Calculated properties

Calculations on H2O* → OH* + H* on acac-precovered Ru(10-15) (1.8 acac/nm²) (1.69 nm² cell, acac: acetylacetonate) with r2SCAN+rVV10//rev-vdW-DF2 (remark: the same calculation in rev-vdW-DF2 missed its lab check on clean surfaces' barriers; the clean surface's cell may differ in width) yield a coverage-induced shift of the transition-state energy from its clean-surface value, both relative to the gas phase of 0.22 eV.
With optB88-vdW//rev-vdW-DF2, we obtain for CH* → C* + H* on C-precovered Rh(211) (5.6 C atoms/nm²) (surface cell area 1.07 nm²) (remark: the same calculation in rev-vdW-DF2 missed its lab check on clean surfaces' barriers; the layer has a lower arrangement that the search missed; the surface itself rearranges; counts from the reactant's rearranged layer) a coverage-induced shift of the transition-state energy from its clean-surface value, both relative to the gas phase of 0.52 eV.